| crystal | symmetry | functional | remark | excess enthalpy over a mechanical mixture of F-43m CsRbHgTe and F-43m CsRbZnTe [meV/atom] |
|---|---|---|---|---|
| Cs3Hg2Rb3Te3Zn | Imm2, orthorhombic | r2SCAN+D3(BJ)-ATM | doubtful: it includes the strain energy of another functional's geometry | 0.108 |